We ran PBE on Sc$_3$LaN in Pm$\bar{3}$m, cubic and found that its theoretical band gap is 0.00 eV.

We ran HSEsol on InGaPAs in P3m1, trigonal and found that its theoretical band gap is 1.22 eV.